DFT results

## parallel bilayer of BN with its upper layer shifted 1/6 of the cell's long diagonal from Ab Ab stacking, under a vertical pressure of 2 GPa, sites lettered from the bottom, anions in capitals, Ab Bc is at 1/3
r2SCAN+rVV10 results
remark: not checked against measurements
energy (enthalpy) relative to Ab Bc stacking: 24.66 meV per unit cell
distance from the top atomic plane of the lower layer to the bottom atomic plane of the upper layer: 3.275 angstrom
change in electrostatic potential from the bottom vacuum to the top vacuum: 42.0 mV